Relaxed structures from a DFT study of Fe on Y's site in Y2O3 (Ia-3)

They can include metastable forms and reference structures, such as a clean host or a free molecule. Learned potentials proposed many of the starting structures, and made any amorphous part.

A periodic cell (FeO96Y63, charge -2, net moment 3 μB), relaxed in HSE06:
160
Lattice="0 -10.6089 -10.6089 -10.6089 10.6089 0 10.6089 0 -10.6089" pbc="T T T"
O 6.786 -6.685 -20.166
O 9.522 -9.114 -19.81
O 1.384 -1.043 -19.7
Y 7.605 -5.305 -18.564
Y -2.315 -0.003 -18.563
Y 5.301 -2.645 -18.221
Y -0.01 2.657 -18.223
O 9.224 -6.345 -17.395
O 3.924 -4.256 -17.406
O 1.381 1.053 -17.406
O 6.345 -6.796 -17.291
O 1.041 -3.81 -17.291
O -1.031 -1.484 -17.291
O 6.792 -3.922 -16.958
O 3.812 -1.377 -16.959
O -1.487 1.381 -16.941
Y 7.944 -7.619 -15.904
Y 0.009 -5.324 -15.895
Y 5.3 -5.31 -15.91
Y 2.65 -3.002 -15.919
Y -2.643 -2.309 -15.922
Y 0.001 0.001 -15.92
Y 2.649 2.298 -15.917
O 3.806 -6.672 -14.869
O -1.477 -3.914 -14.867
O 9.119 -3.926 -14.873
O 1.497 -1.379 -14.872
O -3.823 1.363 -14.863
O 4.263 -3.808 -14.537
O -4.196 -1.518 -14.528
O 6.342 -1.496 -14.538
O 1.046 1.488 -14.53
O -1.044 3.811 -14.53
O 3.919 -9.539 -14.436
O 6.677 -6.356 -14.429
O 1.39 -4.251 -14.426
O -1.36 -1.036 -14.423
O 3.923 1.03 -14.425
Y 5.271 -7.984 -13.61
Y 0 -2.654 -13.614
Y -2.307 -5.304 -13.254
Y 3.004 -5.305 -13.255
Y -2.998 -0.007 -13.266
Y 2.302 -0.003 -13.263
Y 7.602 -0.003 -13.258
Y -2.305 5.303 -13.267
Y -5.364 -2.624 -12.96
Y 0.041 -7.999 -12.89
Y 5.304 -2.655 -12.913
Y -0.001 2.651 -12.911
O 1.386 -6.292 -12.093
O -3.935 -4.26 -12.091
O 6.675 -4.265 -12.107
O -6.682 -1.005 -12.084
O 3.921 -1.044 -12.107
O -1.375 1.039 -12.101
O 1.383 4.25 -12.103
O 4.262 -6.787 -11.986
O -1.05 -3.798 -11.986
O 1.046 -1.49 -11.994
O -4.25 1.495 -11.991
O 6.334 1.484 -11.988
O 4.262 3.808 -11.987
O -1.074 6.762 -12.005
O 3.818 -3.918 -11.65
O -3.826 -1.373 -11.655
O 6.788 -1.388 -11.656
O 1.492 1.378 -11.654
O -1.485 3.915 -11.654
O -1.5 -6.673 -11.632
O 1.303 -9.062 -11.41
Y 2.623 -7.599 -10.596
Y -5.306 -5.294 -10.615
Y -0.005 -5.3 -10.603
Y -2.671 -2.993 -10.618
Y -7.987 -2.28 -10.642
Y 2.65 -2.304 -10.608
Y -5.326 0.015 -10.625
Y 0 -0.004 -10.606
Y 5.303 -0.002 -10.609
Y -2.65 2.297 -10.611
Y 7.963 2.301 -10.606
Y 2.652 3.001 -10.606
Y -5.307 5.298 -10.608
Y 0.008 5.317 -10.622
Y -2.644 7.605 -10.613
O 1.491 -3.908 -9.554
O -1.489 -1.377 -9.568
O 3.811 1.378 -9.575
O -3.809 3.921 -9.573
O 1.494 6.68 -9.558
O -6.781 1.4 -9.547
O -1.524 9.214 -9.534
O 4.268 -1.502 -9.251
O 1.034 -6.744 -9.191
O -4.267 -3.814 -9.224
O -6.342 -1.473 -9.226
O -1.034 1.49 -9.233
O 1.041 3.812 -9.236
O -4.247 6.784 -9.235
O -1.388 -4.246 -9.108
O 1.38 -1.043 -9.131
O -3.917 1.048 -9.121
O 6.667 1.038 -9.118
O -6.671 4.283 -9.089
O 3.92 4.255 -9.117
O -1.373 6.337 -9.128
Y 0.003 -2.643 -8.286
Y 5.294 2.639 -8.291
Y -5.299 2.652 -8.308
Y 0.003 7.966 -8.316
Y -7.608 0.005 -7.97
Y -2.297 0.003 -7.95
Y 3.003 -0.002 -7.954
Y -2.985 5.294 -7.961
Y 2.3 5.306 -7.957
Y 2.304 -5.282 -7.933
Y 0.014 2.646 -7.598
Y -5.294 7.949 -7.618
O -3.927 -1.042 -6.796
O 1.381 1.029 -6.814
O -1.367 4.262 -6.79
O -6.666 6.346 -6.779
O -3.928 9.541 -6.788
O 1.053 -3.799 -6.665
O -1.054 -1.481 -6.682
O -6.343 1.494 -6.68
O 4.258 1.46 -6.688
O -4.229 3.791 -6.692
O 3.812 -1.409 -6.419
O -1.505 1.389 -6.366
O 1.5 3.933 -6.366
O -3.796 6.665 -6.358
O -9.118 3.928 -6.331
Y 0.01 -5.285 -5.297
Y -2.638 -2.301 -5.303
Y -5.303 -0.002 -5.308
Y 2.624 2.282 -5.256
Y -2.629 3 -5.288
Y -5.292 5.271 -5.319
Y 0.015 0.053 -5.243
Y -7.887 7.637 -5.232
Y -5.383 10.544 -5.239
O 1.483 -1.349 -4.291
O -3.815 1.375 -4.261
O -6.792 3.89 -4.264
O 0.879 1.693 -4.071
O -1.082 3.865 -3.905
O -6.286 6.679 -3.924
O -1.392 -1.046 -3.807
O -3.929 4.243 -3.807
O -9.21 6.355 -3.799
Fe -7.759 9.983 -3.067
Y 0.029 -2.615 -2.976
Y -5.304 2.644 -3.002
Y -7.595 5.293 -2.655
O -1.42 1.035 -1.496
O -9.685 8.958 -1.254
O -6.808 6.685 -1.05
Y 0.026 -0.003 -0.049

A periodic cell (FeO96Y63, net moment 5 μB), relaxed in HSE06:
160
Lattice="0 -10.6089 -10.6089 -10.6089 10.6089 0 10.6089 0 -10.6089" pbc="T T T"
O 6.81 -6.699 -20.175
O 9.689 -9.216 -19.897
O 1.321 -0.92 -19.825
Y 7.61 -5.307 -18.57
Y -2.248 -0.018 -18.613
Y 5.292 -2.648 -18.224
Y 0.02 2.631 -18.238
O 9.235 -6.359 -17.416
O 3.922 -4.257 -17.403
O 1.387 1.045 -17.387
O 6.352 -6.794 -17.296
O 1.042 -3.798 -17.308
O -1.037 -1.49 -17.327
O 6.788 -3.923 -16.964
O 3.802 -1.374 -16.967
O -1.487 1.377 -16.997
Y 7.961 -7.615 -15.926
Y 5.304 -5.305 -15.914
Y 2.648 -2.999 -15.916
Y -2.652 -2.3 -15.927
Y 0.001 0.001 -15.917
Y 2.657 2.305 -15.908
O 3.815 -6.687 -14.866
O -1.494 -3.928 -14.871
O 9.116 -3.921 -14.868
O 1.484 -1.381 -14.869
O -3.812 1.377 -14.871
O 4.254 -3.821 -14.532
O -4.262 -1.493 -14.537
O 6.35 -1.493 -14.53
O 1.042 1.487 -14.531
O -1.044 3.81 -14.537
O 3.91 -9.566 -14.407
O 6.686 -6.355 -14.429
O 1.377 -4.262 -14.421
O -1.383 -1.044 -14.436
O 3.928 1.044 -14.419
Y 5.301 -7.961 -13.608
Y -0.004 -2.655 -13.613
Y -2.3 -5.318 -13.261
Y 2.994 -5.317 -13.257
Y -3.004 -0.004 -13.264
Y 2.302 0 -13.261
Y -2.305 5.299 -13.266
Y 7.629 -0.02 -13.24
Y -0.018 -8.004 -12.857
Y -5.319 -2.652 -12.909
Y 5.299 -2.657 -12.914
Y 0.001 2.652 -12.91
O 1.377 -6.388 -12.096
O -3.928 -4.262 -12.102
O 6.688 -4.259 -12.102
O -6.718 -1.037 -12.099
O 3.922 -1.042 -12.096
O -1.381 1.041 -12.1
O 1.381 4.261 -12.093
O 4.25 -6.807 -11.983
O -1.044 -3.827 -11.992
O 1.041 -1.491 -11.99
O -4.261 1.484 -11.99
O 6.388 1.487 -11.986
O 4.262 3.812 -11.986
O -1.045 6.779 -11.996
O 3.81 -3.928 -11.653
O -3.827 -1.383 -11.653
O 6.779 -1.387 -11.653
O -1.487 3.922 -11.65
O -1.49 -6.718 -11.645
O 1.491 1.382 -11.65
O 1.393 -9.288 -11.529
Y 2.631 -7.63 -10.588
Y 0.001 -5.308 -10.608
Y 5.304 -5.304 -10.609
Y -2.655 -3.004 -10.613
Y 2.652 -2.301 -10.608
Y -8.004 -2.248 -10.627
Y -5.308 0.001 -10.608
Y 0 0 -10.609
Y 5.308 -0.001 -10.61
Y 8.004 2.248 -10.591
Y -2.652 2.301 -10.609
Y 2.655 3.004 -10.605
Y -0.001 5.308 -10.609
Y -2.631 7.63 -10.63
O -1.393 9.288 -9.689
O 1.487 -3.922 -9.567
O -1.491 -1.381 -9.568
O -6.779 1.387 -9.564
O 3.827 1.383 -9.565
O -3.81 3.928 -9.565
O 1.49 6.718 -9.572
O 1.045 -6.778 -9.222
O -4.262 -3.812 -9.232
O -6.388 -1.487 -9.232
O 4.261 -1.484 -9.228
O -1.041 1.491 -9.227
O 1.044 3.827 -9.226
O -4.25 6.807 -9.235
O -1.381 -4.26 -9.125
O 1.381 -1.041 -9.117
O -3.922 1.042 -9.122
O 6.718 1.037 -9.119
O -6.688 4.259 -9.116
O 3.928 4.262 -9.115
O -1.377 6.388 -9.122
Y 0.018 8.004 -8.361
Y -0.001 -2.652 -8.307
Y -5.299 2.657 -8.304
Y 5.319 2.652 -8.309
Y 2.305 -5.299 -7.952
Y -7.63 0.021 -7.978
Y -2.302 0 -7.957
Y 3.004 0.004 -7.954
Y -2.994 5.317 -7.961
Y 2.3 5.318 -7.957
Y 0.004 2.655 -7.605
Y -5.301 7.961 -7.61
O -3.929 -1.044 -6.799
O 1.383 1.044 -6.782
O -1.377 4.262 -6.797
O -6.686 6.355 -6.788
O -3.91 9.566 -6.81
O 1.044 -3.81 -6.68
O -1.042 -1.487 -6.687
O -6.35 1.493 -6.688
O 4.262 1.493 -6.681
O -4.254 3.821 -6.686
O -9.116 3.921 -6.35
O -3.815 6.687 -6.352
O 3.812 -1.377 -6.347
O -1.484 1.381 -6.348
O 1.494 3.928 -6.347
Y 0 -5.304 -5.304
Y -2.657 -2.305 -5.309
Y -5.304 0 -5.304
Y -0.001 -0.001 -5.301
Y 5.304 0 -5.304
Y 2.652 2.3 -5.291
Y -2.648 2.999 -5.301
Y -5.304 5.305 -5.304
Y 0 5.304 -5.304
Y -7.961 7.615 -5.292
O -3.802 1.374 -4.25
O -6.788 3.923 -4.254
O 1.486 -1.377 -4.221
O 1.036 1.49 -3.891
O -1.042 3.799 -3.91
O -6.352 6.794 -3.922
O -1.387 -1.045 -3.83
O -3.922 4.257 -3.815
O -9.235 6.359 -3.802
Y -0.02 -2.631 -2.979
Y -5.292 2.648 -2.994
Y 2.248 0.018 -2.605
Y -7.61 5.307 -2.648
O -1.321 0.92 -1.393
O -9.689 9.216 -1.321
O -6.81 6.699 -1.043
Fe 0 0 0.001
Y -5.304 5.304 0

A periodic cell (FeO96Y63, charge +1, net moment 4 μB), relaxed in HSE06:
160
Lattice="0 -10.6089 -10.6089 -10.6089 10.6089 0 10.6089 0 -10.6089" pbc="T T T"
Fe 0.004 -0.002 -21.214
O 6.814 -6.706 -20.184
O 9.817 -9.333 -20.008
O 1.383 -0.985 -19.752
Y 7.616 -5.311 -18.577
Y -2.241 -0.028 -18.618
Y 5.305 -2.657 -18.217
Y 0.056 2.643 -18.235
O 9.247 -6.368 -17.425
O 3.93 -4.264 -17.398
O -1.046 -1.495 -17.364
O 1.395 1.052 -17.391
O 6.362 -6.798 -17.299
O 1.053 -3.807 -17.306
O -1.489 1.375 -17.069
O 6.8 -3.931 -16.962
O 3.812 -1.381 -16.962
Y 7.962 -7.62 -15.937
Y 5.31 -5.312 -15.913
Y 2.66 -3.006 -15.911
Y -2.655 -2.3 -15.934
Y 0.01 -0.006 -15.928
Y 2.66 2.305 -15.905
O 3.823 -6.694 -14.86
O -1.495 -3.921 -14.88
O 9.125 -3.915 -14.856
O 1.48 -1.382 -14.884
O -3.807 1.374 -14.879
O 4.257 -3.833 -14.526
O -4.264 -1.495 -14.543
O 6.342 -1.499 -14.534
O -1.382 -1.037 -14.459
O 1.032 1.48 -14.541
O -1.043 3.806 -14.544
O 3.902 -9.577 -14.387
O 6.694 -6.361 -14.43
O 1.376 -4.268 -14.414
O 3.922 1.047 -14.422
Y 5.308 -7.962 -13.604
Y -0.005 -2.651 -13.619
Y -2.316 -5.297 -13.268
Y 2.992 -5.33 -13.255
Y -3 -0.005 -13.268
Y 2.3 -0.003 -13.265
Y 7.609 -0.014 -13.257
Y -2.3 5.282 -13.268
Y -0.068 -7.981 -12.877
Y 5.295 -2.66 -12.916
Y -5.328 -2.648 -12.908
Y 0.003 2.646 -12.912
O 1.379 -6.436 -12.089
O -3.937 -4.251 -12.106
O 6.704 -4.254 -12.095
O -6.761 -1.037 -12.082
O 3.924 -1.045 -12.099
O -1.381 1.039 -12.1
O 1.378 4.259 -12.087
O 4.245 -6.82 -11.973
O -1.049 -3.819 -11.998
O 1.041 -1.491 -11.995
O -4.255 1.482 -11.991
O 6.358 1.493 -11.987
O 4.257 3.819 -11.988
O -1.033 6.772 -11.996
O 3.81 -3.935 -11.654
O -3.838 -1.38 -11.66
O 1.495 1.38 -11.654
O -1.507 -6.695 -11.646
O 6.786 -1.385 -11.644
O -1.485 3.92 -11.649
O 1.257 -9.37 -11.392
Y -2.632 7.619 -10.663
Y 2.632 -7.619 -10.555
Y -0.006 -5.296 -10.616
Y 5.304 -5.304 -10.609
Y -2.659 -2.999 -10.613
Y -7.973 -2.252 -10.576
Y 2.649 -2.302 -10.611
Y -5.298 0.007 -10.607
Y 0 0 -10.609
Y 5.299 -0.007 -10.612
Y -2.648 2.302 -10.607
Y 7.974 2.25 -10.644
Y 2.66 2.998 -10.605
Y 0.006 5.296 -10.602
O -1.257 9.369 -9.824
O 1.485 -3.92 -9.569
O -1.495 -1.38 -9.564
O -6.785 1.385 -9.573
O 3.838 1.38 -9.558
O -3.81 3.935 -9.564
O 1.507 6.696 -9.571
O 1.033 -6.773 -9.221
O -4.257 -3.819 -9.23
O -6.36 -1.493 -9.231
O 4.255 -1.482 -9.227
O -1.041 1.491 -9.222
O 1.049 3.819 -9.22
O -4.245 6.82 -9.245
O -1.378 -4.259 -9.13
O 1.381 -1.039 -9.118
O -3.924 1.045 -9.119
O 6.762 1.037 -9.136
O -6.704 4.255 -9.123
O 3.937 4.252 -9.112
O -1.378 6.436 -9.128
Y -0.003 -2.646 -8.306
Y 5.328 2.648 -8.31
Y -5.294 2.66 -8.302
Y 0.067 7.98 -8.341
Y -7.609 0.015 -7.961
Y -2.299 0.003 -7.953
Y 3 0.005 -7.95
Y -2.992 5.329 -7.962
Y 2.3 -5.282 -7.95
Y 2.316 5.298 -7.95
Y 0.005 2.652 -7.598
Y -5.308 7.963 -7.614
O -3.922 -1.047 -6.796
O 1.382 1.037 -6.759
O -1.376 4.268 -6.804
O -6.694 6.361 -6.788
O -3.902 9.577 -6.831
O 1.043 -3.806 -6.673
O -1.032 -1.48 -6.677
O -6.342 1.499 -6.685
O 4.264 1.496 -6.675
O -4.257 3.833 -6.692
O -9.125 3.914 -6.362
O -3.823 6.694 -6.358
O 3.807 -1.374 -6.339
O -1.48 1.383 -6.334
O 1.495 3.921 -6.338
Y 0 -5.304 -5.304
Y -2.661 -2.305 -5.313
Y -5.304 0 -5.305
Y -0.01 0.006 -5.289
Y 5.305 0 -5.304
Y 2.656 2.3 -5.284
Y -2.66 3.006 -5.306
Y -5.31 5.312 -5.305
Y 0 5.304 -5.304
Y -7.963 7.621 -5.281
O -3.813 1.381 -4.257
O -6.801 3.931 -4.256
O 1.489 -1.375 -4.149
O 1.046 1.495 -3.854
O -1.053 3.807 -3.912
O -6.361 6.798 -3.919
O -1.395 -1.052 -3.827
O -3.93 4.264 -3.82
O -9.247 6.368 -3.793
Y -0.056 -2.643 -2.982
Y -5.306 2.657 -3.001
Y 2.241 0.028 -2.6
Y -7.616 5.311 -2.642
O -1.387 0.991 -1.471
O -9.815 9.331 -1.209
O -6.814 6.706 -1.035
Y -5.304 5.304 0

A periodic cell (FeO96Y63, charge +2, net moment 3 μB), relaxed in HSE06:
160
Lattice="0 -10.6089 -10.6089 -10.6089 10.6089 0 10.6089 0 -10.6089" pbc="T T T"
O 6.823 -6.709 -20.18
O 9.83 -9.342 -19.983
O 1.235 -0.778 -19.95
Y 7.612 -5.302 -18.568
Y -2.254 -0.027 -18.586
Y 5.285 -2.652 -18.225
Y 0.061 2.648 -18.22
O 9.245 -6.366 -17.424
O 3.921 -4.251 -17.397
O -1.042 -1.494 -17.366
O 1.391 1.035 -17.39
O 6.358 -6.788 -17.297
O 1.038 -3.786 -17.318
O -1.491 1.377 -17.061
O 6.788 -3.918 -16.965
O 3.793 -1.364 -16.974
Y 7.957 -7.616 -15.933
Y 5.305 -5.304 -15.913
Y 2.65 -2.997 -15.911
Y -2.656 -2.31 -15.925
Y 0.006 -0.006 -15.91
Y 2.663 2.303 -15.892
O 3.821 -6.688 -14.86
O -1.499 -3.934 -14.872
O 9.122 -3.908 -14.862
O 1.477 -1.38 -14.874
O -3.809 1.375 -14.877
O 4.253 -3.821 -14.527
O -4.263 -1.498 -14.543
O 6.356 -1.487 -14.517
O -1.384 -1.047 -14.453
O 1.036 1.483 -14.538
O -1.045 3.809 -14.543
O 3.9 -9.571 -14.395
O 6.691 -6.356 -14.43
O 1.375 -4.267 -14.418
O 3.934 1.045 -14.418
Y 5.307 -7.959 -13.605
Y -0.005 -2.658 -13.611
Y -2.31 -5.316 -13.265
Y 2.993 -5.324 -13.261
Y 7.611 -0.061 -13.257
Y -3.002 -0.005 -13.267
Y 2.301 -0.002 -13.257
Y -2.303 5.283 -13.272
Y -0.027 -7.977 -12.863
Y -5.317 -2.657 -12.919
Y 5.283 -2.663 -12.912
Y 0.002 2.648 -12.91
O 1.377 -6.452 -12.1
O -3.934 -4.263 -12.107
O 6.701 -4.253 -12.096
O -6.758 -1.042 -12.103
O 3.929 -1.037 -12.092
O -1.383 1.042 -12.102
O 1.38 4.266 -12.086
O 4.243 -6.816 -11.973
O -1.047 -3.845 -11.993
O 1.043 -1.494 -11.992
O -4.266 1.477 -11.989
O 6.452 1.491 -11.986
O 4.267 3.809 -11.984
O -1.035 6.781 -12
O -1.494 -6.758 -11.651
O 3.809 -3.934 -11.654
O -3.844 -1.384 -11.656
O 1.493 1.383 -11.652
O 6.781 -1.391 -11.644
O -1.483 3.929 -11.645
O 1.267 -9.374 -11.388
Y -2.648 7.611 -10.67
Y -0.006 -5.301 -10.603
Y 5.304 -5.304 -10.609
Y -2.658 -3.002 -10.614
Y -7.977 -2.254 -10.636
Y 2.648 -2.301 -10.607
Y -5.301 0.006 -10.615
Y 0 0 -10.609
Y 5.301 -0.006 -10.603
Y -2.648 2.301 -10.611
Y 7.977 2.254 -10.582
Y 2.658 3.002 -10.603
Y 0.006 5.301 -10.615
Y 2.648 -7.611 -10.547
O -1.267 9.374 -9.83
O 1.483 -3.929 -9.573
O -1.493 -1.383 -9.566
O -6.781 1.391 -9.574
O 3.844 1.384 -9.562
O -3.809 3.934 -9.563
O 1.494 6.758 -9.567
O 1.035 -6.781 -9.218
O -4.267 -3.809 -9.234
O -6.452 -1.491 -9.232
O 4.266 -1.477 -9.229
O -1.043 1.494 -9.226
O 1.047 3.844 -9.224
O -4.243 6.816 -9.245
O -1.38 -4.266 -9.132
O 1.383 -1.042 -9.115
O -3.929 1.037 -9.126
O 6.758 1.042 -9.115
O -6.701 4.253 -9.122
O 3.934 4.263 -9.11
O -1.377 6.452 -9.118
Y 0.027 7.977 -8.355
Y -0.002 -2.648 -8.308
Y -5.283 2.663 -8.306
Y 5.317 2.657 -8.299
Y -2.301 0.002 -7.961
Y 3.002 0.005 -7.951
Y -7.611 0.061 -7.961
Y -2.993 5.324 -7.957
Y 2.31 5.316 -7.952
Y 2.303 -5.283 -7.946
Y 0.005 2.658 -7.607
Y -5.307 7.959 -7.612
O -3.934 -1.046 -6.8
O 1.384 1.047 -6.764
O -1.375 4.267 -6.8
O -6.691 6.356 -6.788
O -3.9 9.571 -6.823
O 1.045 -3.809 -6.675
O -1.037 -1.483 -6.68
O -6.356 1.487 -6.701
O 4.263 1.498 -6.675
O -4.253 3.821 -6.69
O -9.122 3.908 -6.356
O -3.821 6.688 -6.358
O 3.809 -1.375 -6.341
O -1.477 1.38 -6.343
O 1.498 3.934 -6.346
Y 0 -5.304 -5.304
Y -2.663 -2.303 -5.326
Y -5.304 0 -5.304
Y -0.006 0.006 -5.308
Y 5.304 0 -5.304
Y 2.656 2.31 -5.293
Y -2.65 2.997 -5.307
Y -5.305 5.304 -5.305
Y 0 5.304 -5.304
Y -7.957 7.616 -5.285
O -6.788 3.918 -4.253
O 1.491 -1.377 -4.157
O -3.793 1.364 -4.244
O 1.042 1.494 -3.851
O -1.038 3.786 -3.899
O -6.358 6.788 -3.921
O -1.391 -1.035 -3.828
O -3.921 4.251 -3.821
O -9.245 6.366 -3.793
Y -0.061 -2.648 -2.998
Y -5.285 2.652 -2.993
Y -7.613 5.302 -2.65
Y 2.254 0.027 -2.632
O -1.235 0.779 -1.267
O -9.83 9.342 -1.234
O -6.823 6.709 -1.038
Fe 0 0 0
Y -5.304 5.304 0

A periodic cell (FeO96Y63, charge +1, net moment 4 μB), relaxed in HSE06:
160
Lattice="0 -10.6089 -10.6089 -10.6089 10.6089 0 10.6089 0 -10.6089" pbc="T T T"
O 6.832 -6.707 -20.187
O 9.826 -9.353 -19.98
O 1.21 -0.793 -19.942
Y 7.615 -5.301 -18.572
Y -2.267 -0.068 -18.59
Y 5.281 -2.647 -18.23
Y 0.054 2.631 -18.229
O 9.246 -6.364 -17.429
O 3.92 -4.248 -17.408
O 1.388 1.033 -17.382
O 6.359 -6.786 -17.304
O 1.035 -3.795 -17.315
O -1.037 -1.507 -17.305
O 6.788 -3.915 -16.971
O 3.794 -1.362 -16.977
O -1.48 1.378 -17.045
Y 7.963 -7.617 -15.939
Y 5.306 -5.299 -15.921
Y 2.642 -2.993 -15.921
Y -2.658 -2.316 -15.907
Y -0.006 -0.006 -15.906
Y 2.66 2.3 -15.892
O 3.82 -6.679 -14.873
O -1.497 -3.937 -14.861
O 9.123 -3.905 -14.864
O 1.479 -1.378 -14.869
O -3.804 1.376 -14.878
O 4.257 -3.809 -14.541
O -4.271 -1.495 -14.531
O 6.363 -1.484 -14.524
O 1.041 1.484 -14.53
O -1.044 3.81 -14.545
O 3.912 -9.555 -14.416
O 6.693 -6.352 -14.443
O 1.379 -4.258 -14.429
O -1.388 -1.049 -14.428
O 3.936 1.043 -14.415
Y 5.307 -7.95 -13.616
Y -0.003 -2.66 -13.608
Y -2.299 -5.328 -13.257
Y 3.002 -5.304 -13.267
Y 7.627 -0.057 -13.252
Y -3.01 -0.005 -13.261
Y 2.303 -0.003 -13.256
Y -2.307 5.295 -13.27
Y 0.035 -7.974 -12.861
Y -5.325 -2.656 -12.909
Y 5.296 -2.661 -12.914
Y -0.001 2.648 -12.911
O 1.379 -6.359 -12.103
O -3.933 -4.264 -12.105
O 6.685 -4.267 -12.109
O -6.754 -1.047 -12.104
O 3.932 -1.032 -12.089
O -1.386 1.04 -12.101
O 1.382 4.255 -12.092
O 4.257 -6.797 -11.99
O -1.05 -3.839 -11.989
O 1.046 -1.495 -11.989
O -4.274 1.48 -11.992
O 6.461 1.489 -11.984
O 4.27 3.807 -11.983
O -1.035 6.785 -11.995
O 3.813 -3.922 -11.656
O 6.783 -1.395 -11.661
O -1.49 3.924 -11.655
O 1.469 -9.224 -11.598
O -1.472 -6.761 -11.646
O -3.849 -1.383 -11.647
O 1.491 1.38 -11.649
Y 2.649 -7.61 -10.595
Y 0.003 -5.299 -10.603
Y 5.305 -5.305 -10.61
Y -2.658 -3 -10.615
Y 2.656 -2.3 -10.607
Y -8.009 -2.241 -10.637
Y -5.319 0.01 -10.615
Y 0.001 0 -10.61
Y 5.32 -0.01 -10.604
Y 8.01 2.241 -10.582
Y -2.655 2.299 -10.612
Y 2.659 3 -10.604
Y -0.002 5.298 -10.617
Y -2.648 7.609 -10.624
O 1.491 -3.925 -9.564
O -1.49 -1.381 -9.57
O -6.782 1.394 -9.558
O 3.85 1.382 -9.572
O -3.812 3.921 -9.563
O 1.474 6.761 -9.573
O -1.468 9.223 -9.621
O 1.036 -6.786 -9.225
O -4.269 -3.807 -9.236
O -6.459 -1.489 -9.235
O 4.275 -1.481 -9.227
O -1.045 1.495 -9.23
O 1.051 3.838 -9.23
O -4.256 6.796 -9.229
O -1.381 -4.255 -9.127
O 1.387 -1.041 -9.118
O -3.931 1.032 -9.13
O 6.755 1.046 -9.115
O -6.684 4.266 -9.11
O 3.934 4.263 -9.114
O -1.377 6.359 -9.116
Y -0.034 7.973 -8.358
Y 0.003 -2.649 -8.308
Y -5.295 2.66 -8.305
Y 5.326 2.655 -8.31
Y -2.302 0.002 -7.964
Y 3.011 0.004 -7.958
Y -7.626 0.056 -7.967
Y -3.001 5.303 -7.952
Y 2.3 5.328 -7.962
Y 2.308 -5.295 -7.949
Y 0.004 2.659 -7.611
Y -5.306 7.949 -7.603
O -3.935 -1.043 -6.804
O 1.389 1.048 -6.791
O -1.378 4.257 -6.79
O -6.692 6.351 -6.777
O -3.911 9.555 -6.803
O 1.045 -3.811 -6.674
O -1.04 -1.485 -6.689
O -6.362 1.484 -6.695
O 4.272 1.494 -6.689
O -4.256 3.808 -6.679
O -1.478 1.377 -6.35
O -9.122 3.904 -6.355
O 1.498 3.937 -6.358
O 3.805 -1.376 -6.342
O -3.819 6.678 -6.346
Y 0.001 -5.305 -5.305
Y -2.658 -2.301 -5.327
Y -5.304 0 -5.305
Y 0.007 0.005 -5.313
Y 5.305 0 -5.305
Y 2.66 2.316 -5.312
Y -2.641 2.992 -5.299
Y -5.304 5.298 -5.298
Y 0.001 5.304 -5.305
Y -7.962 7.617 -5.28
O 1.482 -1.379 -4.174
O -3.793 1.361 -4.242
O -6.787 3.914 -4.248
O 1.038 1.506 -3.915
O -1.034 3.795 -3.904
O -6.357 6.786 -3.916
O -1.387 -1.033 -3.837
O -3.919 4.247 -3.811
O -9.245 6.363 -3.79
Y -0.053 -2.632 -2.99
Y -5.28 2.646 -2.989
Y 2.268 0.068 -2.629
Y -7.614 5.3 -2.647
O -1.208 0.792 -1.277
O -9.825 9.352 -1.24
O -6.831 6.706 -1.033
Fe 0 0 -0.001
Y -5.304 5.304 -0.001
